crystal	case	functional	remark	segregation energy for the energetically preferred site, interstitial solute in bulk TaN as reference (negative = stable segregation) [eV]
interstitial H at the (11-22) twin boundary in WC-type TaN	one solute atom per 0.84 nm²	PBEsol	not checked against measurements	-1.48